Simulation summary

Formula; Space group; Method; Conduction-band effective mass [m0]
TlKBr4; Pnna; r²SCAN; 0.62
Mg2CaAs2; P-3m1; r2SCAN, without spin-orbit coupling, over all directions; 0.41
Na2Se2O7; P-1; r2SCAN, without spin-orbit coupling, over all directions; 0.65
wurtzite-stannite SnHgAg2S4; -; HSE06 with spin-orbit coupling where it matters, over all directions; 0.15
ordered In0.5Al0.5Te; I4/mcm; HSE06 with spin-orbit coupling where it matters, over all directions; 0.41
AlInO3; P6_3/mmc; r²SCAN; 0.30
Ga2Se5; C2/c; r2SCAN, over all directions; 0.73
cubic Rb2GeF6; Fm-3m; r²SCAN; 0.62
In4ZnP4S; R3m; HSE06 with spin-orbit coupling where it matters, over all directions; 0.12
Mg2Na3SbO6; C2/m; r2SCAN+rVV10, without spin-orbit coupling, over all directions; 0.42
KNbSI4; C2; r²SCAN; 1.81
ordered In0.25Al0.75N; Cm; r²SCAN; 0.27